## Cr<sub>7</sub>NiMo<sub>8</sub>B<sub>8</sub> (space group Cm, No. 8)
HSE06 results
remark: doubtful: it includes the strain energy of another functional's geometry
ΔH<sub>f</sub>: 0.03 eV atom⁻¹

## Sr2IrNiO6 (space group I4/m), (100) surface, 5.5 Å film
r2SCAN+rVV10 results
remark: doubtful: it includes the strain energy of another functional's geometry
surface energy γ: 1.55 J/m2

## LaIr2PdAl4 (space group R-3m), (10-10) surface, 6.1 Å film
HISS results
near-Fermi-level density of states (DOS, window half-width ≈ 0.2 eV): 0.410 states/eV per atom

## Fe (elemental iron) (space group Fm-3m, No. 225), (001) surface, 10.2-Å-thick slab
PBEsol results
near-Fermi-level density of states (DOS, window half-width ≈ 0.2 eV): 1.258 states/eV per atom
spin polarisation in the vicinity of the Fermi level: 2.61 %
maximum spin magnetic moment on a single atom: 2.590 μB